{"compound": "YSc₂InN₄", "space_group": "C2/m", "system": "neutral vacant N site (Va_N) (next to 1 In, 4 Sc and 1 Y), 32-atom host supercell, chemical potentials taken from the elemental phases", "method": "optPBE-vdW", "remark": "doubtful: it includes the strain energy of another functional's geometry", "formation energy [eV]": 3.05}
{"compound": "Zr3NbAl2C2", "space_group": "P3m1", "system": "neutral Zr-on-Nb antisite, 32-atom cell, from the pure elements", "method": "r²SCAN+SOC", "formation energy [eV]": -0.42}
{"compound": "Ga3Al4P6As", "space_group": "R3m", "system": "neutral Al vacancy (site 4 of 4), 42-atom cell, from the pure elements", "method": "SevenNet-l3i5 (machine-learned potential)", "formation energy [eV]": 3.84}
{"compound": "CsHgAlF6", "space_group": "P312", "system": "neutral H interstitial, 27-atom cell, from the pure elements", "method": "r²SCAN+D3(BJ)-ATM", "remark": "doubtful: it includes the strain energy of another functional's geometry", "formation energy [eV]": 0.33}
{"compound": "ordered CaHf₀.₅Zr₀.₅Sb₂", "space_group": "P2/m", "system": "neutral Zr-on-Hf antisite defect (Zr_Hf), 32-atom host supercell, chemical potentials taken from the elemental phases", "method": "HSE06", "remark": "doubtful: it includes the strain energy of another functional's geometry", "formation energy [eV]": -0.30}
{"compound": "Sc₂IrInO₈", "space_group": "Cmmm", "system": "neutral vacant O site (Va_O) (next to 1 Ir), 24-atom host supercell, chemical potentials taken from the elemental phases", "method": "HSE06", "remark": "doubtful: it includes the strain energy of another functional's geometry", "formation energy [eV]": 1.22}
{"compound": "MgZrRhNi", "space_group": "F-43m", "system": "neutral Zr-on-Mg antisite defect (Zr_Mg), 32-atom host supercell, chemical potentials taken from the elemental phases", "method": "r2SCAN", "formation energy [eV]": -0.15}
{"compound": "GeSi₈C", "space_group": "Cm", "system": "neutral Ge-on-Si antisite defect (Ge_Si) (site 3 of 8), 60-atom host supercell, chemical potentials taken from the elemental phases", "method": "LDA", "remark": "doubtful: it includes the strain energy of another functional's geometry", "formation energy [eV]": 0.04}
{"compound": "Mg₂NiIn₈", "space_group": "P4/mmm", "system": "neutral B interstitial (Bᵢ), 33-atom host supercell, chemical potentials taken from the elemental phases", "method": "r²SCAN+rVV10", "remark": "doubtful: it includes the strain energy of another functional's geometry", "formation energy [eV]": 1.80}
{"compound": "IrGeP", "space_group": "Pmn21", "system": "neutral Ge-on-Ir antisite, 24-atom cell, from the pure elements", "method": "PBEsol", "formation energy [eV]": 3.45}
{"compound": "Zr2InC", "space_group": "R-3m", "system": "neutral In vacancy, 52-atom cell, from the pure elements", "method": "r2SCAN", "formation energy [eV]": 2.36}
{"compound": "ordered Sc₀.₆₂₅In₀.₃₇₅N", "space_group": "Cmmm", "system": "neutral vacant N site (Va_N) (next to 1 In and 5 Sc), 32-atom host supercell, chemical potentials taken from the elemental phases", "method": "HSE06", "remark": "doubtful: it includes the strain energy of another functional's geometry", "formation energy [eV]": 3.56}
{"compound": "Hf₄SiN₂", "space_group": "Cmcm", "system": "neutral Hf self-interstitial (Hfᵢ), 42-atom host supercell, chemical potentials taken from the elemental phases", "method": "PET-MAD-S 1.6 (machine-learned potential)", "formation energy [eV]": 8.37}
{"compound": "CaMg2S3", "space_group": "Immm", "system": "neutral Ca vacancy, 30-atom cell, from the pure elements", "method": "PET-OMat-S (machine-learned potential)", "formation energy [eV]": 6.62}
{"compound": "Ti2TaAl9", "space_group": "Fmmm", "system": "neutral Ti vacancy, 36-atom cell, from the pure elements", "method": "OFR2", "remark": "doubtful: it includes the strain energy of another functional's geometry", "formation energy [eV]": 2.37}
{"compound": "V₆MoFe", "space_group": "Pm-3", "system": "neutral vanadium-on-Fe antisite defect, 32-atom host supercell, chemical potentials taken from the elemental phases", "method": "HSE06", "remark": "doubtful: it includes the strain energy of another functional's geometry", "formation energy [eV]": -0.96}